Within RPBE, the antifluorite Be₂B (111) surface (d_slab = 7.9 Å) is found to have a vacuum work function of 4.17 eV.